Task: estimate the DFT-LDA result for RP-phase Sr3Hf2O7 (unstressed) (remark: not checked against measurements).
Answer: energy relative to 2 perovskite SrHfO3 + 1 rock-salt SrO 110.0 meV per formula unit